At the Stillinger-Weber (force field) level, ordered Cd$_{0.5}$Hg$_{0.5}$Te (Cm) shows an energy relative to the Cm order with 39% unlike pairs of 0.009 meV/atom.
According to PBEsol+D3, magnesium zinc oxide (MgZn$_2$O$_3$) (Imm2) has an energy relative to the Cm order with 39% unlike pairs of -2.314 meV/atom.